First-principles data

Q: What does r²SCAN with HSE06 band edges give for the C_N defect in AlZnON (space group Pmc21)?
A: The charge-state transition level (+/0) referenced to the VBM is 0.87 eV, the donor ionization energy (+/0) is 2.57 eV, the acceptor ionization energy (0/-) is 1.85 eV and the charge-state transition level (0/-) under the CBM is 1.60 eV.